First-principles data

compound & space group & system & theory & result \\
\hline
CsCl-type RuZr & - & under biaxial strain of +2.4% in the (001) plane & PBE & N(E) within ~0.2 eV of E_F 0.362 states/eV per atom; mean Fermi speed 5.805 10⁵ m/s; elastic strain energy 23.60 meV atom⁻¹; avg. in-plane stress (+ = tension) 8.610 GPa \\
SnPtAg2 & F-43m & - & PBEsol & N(E) within ~0.2 eV of E_F 0.347 states/eV per atom; mean Fermi speed 9.573 10⁵ m/s \\
NiMo5 & Cmmm & at 7.5 GPa & LAK & N(E) within ~0.2 eV of E_F 0.846 states/eV per atom \\
Pb3Ge2Si & P3m1 & at 1 GPa & PBE+D3(BJ) & N(E) within ~0.2 eV of E_F 0.143 states/eV per atom \\